DFT results

tetragonal strontium titanium oxide, H–Al defect pair (H_i–Al_Ti), q = 0 | r2SCAN (remark: such values missed their lab check, which had only other elements) | Sr 3d core-electron binding energy shift ΔCEBE referenced to defect-free bulk (initial-state model, mean of 2 atoms at a distance of 2.8 Å from the defect centre) -0.02 eV | Ti 2p binding energy shift relative to defect-free bulk in the initial-state approximation (single atom 3.2 Å from the defect centre) -0.17 eV | Sr 3d binding energy shift relative to defect-free bulk in the initial-state approximation (single atom 4.2 Å from the defect centre) -0.03 eV